compound & space group & theory & remark & magnetic moment [Bohr magnetons per atom] \\
\hline
LuSc(PO₄)₂ & I4̄m2 & DFT (r2SCAN) & - & 0.0 \\
Nb₃CuPb & P4/nmm & DFT (r2SCAN) & - & 0.0 \\
Ni₇AlSb₂ & C2/m & DFT (r2SCAN) & - & 0.0 \\
Ba₂AuAl & Amm2 & DFT (r2SCAN) & - & 0.0 \\
Ni₃BiSb₂Te & P3m1 & DFT (r2SCAN) & - & 0.0 \\
ThCuPO & P4/nmm & r2SCAN+rVV10 & - & 0.0 \\
TiNb₃Ni₁₂ & Pmm2 & DFT (r2SCAN) & - & 0.0 \\
URuAl & P6̄2m & DFT (r2SCAN) & - & 0.7 \\
FeCoGa₂ & I4/mmm & DFT (r2SCAN) & - & 0.0 \\
Pr2YPt2 & C2/m & DFT (r2SCAN) & 4f moments left out & 0.1 \\
PrPt & Cmcm & DFT (PBEsol) & 4f moments left out & 0.0 \\
ZrTa₄B₁₀ & P6̄m2 & DFT (r2SCAN) & - & 0.0 \\
ThUNi₂Sn₂ & P4̄m2 & DFT (r2SCAN) & - & 0.0 \\
Zr2CuGe4 & Cmcm & DFT (r2SCAN) & - & 0.0 \\
Cs₂HfS₃ & Cmcm & hybrid DFT (HSE06) & - & 0.0 \\
Ti₂NiPt₅ & Pmm2 & DFT (r2SCAN) & - & 0.0 \\